First-principles data

Compound & Symmetry & Case & Functional & Remark & Result \\
\hline
hexagonal La2O3 & P-3m1 & Co on La's site, charge -1, spin 3/2, about C3v symmetry, nucleus: O with 1 Co at 2.00 Å and 3 La at 2.43 to 2.49 Å, 2.0 Å from the atom with the most spin, mean of 3 alike & DFT-HSE06 & - & isotropic ¹⁷O hyperfine coupling a -8.36 MHz; axial ¹⁷O hyperfine coupling b (A∥ = a + 2b) 1.70 MHz; quadrupole coupling eQVzz/h of ¹⁷O -2.14 MHz; field-gradient asymmetry η 0.01; net spin on the atom (in its Voronoi cell) 0.060 electrons; net s spin on the atom (in its PAW sphere) 0.003 electrons \\
reaction SiF3(Si(GeH3)3)(aq) + H2O2(aq) → SiF3(OSi(GeH3)3)(aq) + H2O(aq) & - & undissociated molecules at 1 mol/L in pure water, no explicit solvent & ωB97M-V/SMD//B3LYP-D4 & checked against only a few measurements & Gibbs energy of reaction at 25 °C -499.3 kJ/mol; electronic energy of reaction -514.4 kJ/mol \\